DFT results

At the r²SCAN level, D019 Co3Pt(0001) surface shows a surface energy of 2.10 J/m^2.
According to r²SCAN, ZnGa2GeN4(2 3 0) surface (Pmn21, orthorhombic) has a surface energy of 1.81 J/m^2.
At the r2SCAN+rVV10 level, Ag2ZnGeTe4(1 0 1) surface (I-4, tetragonal) shows a surface energy of 0.41 J/m^2.
According to r²SCAN, Bi6O8S(01-12) surface (R-3, rhombohedral) has a surface energy of 0.29 J/m^2.
At the r²SCAN level, Ti3TaCo8(01-18) surface (R3m, rhombohedral) shows a surface energy of 2.63 J/m^2.
At the GGA-PBEsol level, the (211) surface of Zr3SnO8 (P-43m) shows a surface energy of 1.30 J/m^2.
At the r²SCAN level, BeAl2S4(1 2 1) surface (I-4, tetragonal) shows a surface energy of 0.79 J/m^2.
At the r2SCAN+rVV10 level, the (011) surface of ZnSnAsP (I212121) shows a surface energy of 0.87 J/m^2.
According to r²SCAN, Sr5Ag2O8(3 1 2) surface (I4/mmm, tetragonal) has a surface energy of 1.06 J/m^2.
At the r2SCAN+rVV10 level, the (103) surface of Cu2MgSnTe4 (I-4) shows a surface energy of 0.55 J/m^2.
According to r²SCAN, the (100) surface of Ti5P3 (Pnma) has a surface energy of 1.82 J/m^2.
At the r²SCAN level, Sc3TaRu4(2 1 3) surface (I4/mmm, tetragonal) shows a surface energy of 2.52 J/m^2.